First-principles data

Task: estimate the DFT (r2SCAN) result for TiFe3Co4 (Pmmm).
Answer: Ti local moment -0.31 Bohr magnetons